Simulation summary

formula, space group, case, theory, mean density of states in a window of roughly ±0.2 eV centred on E_F [states/eV per atom]
Zr₃NbGa₂C₂ (112̄0), "P3m1, #156", 8.1 Å film, HSE06 hybrid DFT, 0.438
La₅GaSe₄ (100), "I4/m, #87", 14.4 Å film, r2SCAN+D4, 0.496
W₆Ag, -, "slab model of the (110) surface, about 8 Å thick ({521} on the underlying cubic axes)", DFT-LDA, 0.867
ZrIrCu (100), "Cmcm, #63", 4.2 Å film, HSE03, 0.531